r2SCAN+rVV10 gives rhombohedral GaGeS (space group R-3m) a calculated density of 4.36 g/cm³, an energy relative to competing phases of 50 meV atom⁻¹ and a crystal binding energy relative to isolated atoms of 3.86 eV/atom.
DFT-LDA predicts that RbCaAs (space group P4/nmm) has a calculated density of 3.44 g/cm³.
DFT (PBEsol) predicts that tetragonal PdBaH3 (space group P4/mbm) has a calculated density of 6.58 g/cm³ and a density of states at the Fermi level of 0.18 per eV per atom.
r2SCAN meta-GGA predicts that cubic TcSb (space group P2_13) has a calculated density of 10.09 g/cm³ and a crystal binding energy relative to isolated atoms of 4.28 eV/atom.